DFT results

Formula & Symmetry & Functional & Poisson's ratio ν (polycrystalline) \\
\hline
GeSiS₃ & P2₁/c & HSE06+D3 & 0.256 \\